Task: estimate the r2SCAN result for monoclinic As₂O₉Te₂ (space group Cc, no. 9).
Answer: Raman shift of the strongest line 428 cm⁻¹, percentage of the total Raman spectral area in the strongest line 12, scattering efficiency per unit path length and solid angle of the strongest Raman peak 140 ×10⁻⁹ per cm per sr, total Raman efficiency S_tot 1200 ×10⁻⁹ per cm per sr and orientationally averaged clamped-ion permittivity 3.96

Q: What does HSE06 with spin–orbit coupling give for holes in CsGaS2-mC16 (space group C2/c)?
A: The S at carrier concentration 1e+18 cm⁻³ and T = 300 K is 683 uV/K, the S at carrier concentration 1e+19 cm⁻³ and T = 300 K is 485 uV/K, the S at carrier concentration 1e+20 cm⁻³ and T = 300 K is 289 uV/K and the S at carrier concentration 1e+21 cm⁻³ and T = 300 K is 117 uV/K.

Q: What does r2SCAN give for rhombohedral InS₆Sc₃ (space group R3, no. 146) (remark: signs depend on the cell's orientation)?
A: The NLO coefficient d33 is -9.16 pm/V, the NLO coefficient d22 is 9.01 pm/V, the NLO coefficient d31 is -1.73 pm/V and the NLO coefficient d11 is 0.70 pm/V.

Task: estimate the r2SCAN+U result for La2ZnMnO6 (space group P21/c) (at 600 K).
Answer: cubic anharmonic force as a percentage of the harmonic force at classical thermal displacements 20, four-phonon percentage of the total scattering rate of heat-carrying phonons 12 and coherences' conductivity κC as a percentage of total lattice thermal conductivity 32

Q: What does HSE06 with spin–orbit coupling give for holes in YAg2ScO4 (space group P-3m1)?
A: The S at carrier concentration 1e+18 cm⁻³ and T = 300 K is 769 uV/K, the S at carrier concentration 1e+19 cm⁻³ and T = 300 K is 571 uV/K, the S at carrier concentration 1e+20 cm⁻³ and T = 300 K is 373 uV/K and the S at carrier concentration 1e+21 cm⁻³ and T = 300 K is 181 uV/K.

Task: estimate the HSE06 result for electrons in SmIrSi3 (space group I4mm).
Answer: S at carrier concentration 1e+18 cm⁻³ and T = 300 K 4 uV/K, S at carrier concentration 1e+19 cm⁻³ and T = 300 K 4 uV/K, S at carrier concentration 1e+20 cm⁻³ and T = 300 K 4 uV/K and S at carrier concentration 1e+21 cm⁻³ and T = 300 K 4 uV/K

Q: What does HSE06 with spin–orbit coupling give for electrons in Ge2As2Te5 (space group P-3m1)?
A: The S at carrier concentration 1e+18 cm⁻³ and T = 300 K is -459 uV/K, the S at carrier concentration 1e+19 cm⁻³ and T = 300 K is -269 uV/K, the S at carrier concentration 1e+20 cm⁻³ and T = 300 K is -107 uV/K and the S at carrier concentration 1e+21 cm⁻³ and T = 300 K is -54 uV/K.

Q: What does r2SCAN with spin–orbit coupling give for electrons in K3VO3S (space group P21/m) (remark: The electrons are so heavy that they may hop rather than move in bands, which the calculation assumes)?
A: The S at carrier concentration 1e+18 cm⁻³ and T = 300 K is -751 uV/K, the S at carrier concentration 1e+19 cm⁻³ and T = 300 K is -553 uV/K, the S at carrier concentration 1e+20 cm⁻³ and T = 300 K is -355 uV/K and the S at carrier concentration 1e+21 cm⁻³ and T = 300 K is -162 uV/K.

Task: estimate the r2SCAN result for double perovskite HoNbO₆Sr₂.
Answer: electronic dielectric constant 4.25, ionic dielectric constant ε_ion 26.9, refractive index n 2.06, birefringence δ 0.010, below-bandgap Fresnel reflectance 0.120 and electronic polarizability αe 17.4 Å³ per formula unit

Task: estimate the r2SCAN+U result for orthorhombic BaNiO₅Tm₂ (space group Immm, no. 71).
Answer: specific isochoric heat capacity cv at T = 298 K 0.305 J/(g K)

Q: What does r2SCAN give for trigonal Al₄Pr₃Si₆ (space group P3̄m1, no. 164)?
A: The Pr RMS displacement per axis at 298 K is 0.078 angstrom, the Al RMS displacement per axis at 298 K is 0.089 angstrom and the Si RMS displacement per axis at 298 K is 0.084 angstrom.

Q: What does r2SCAN give for matlockite-type calcium hydride chloride?
A: The highest polar longitudinal optical phonon frequency is 1155 cm⁻¹.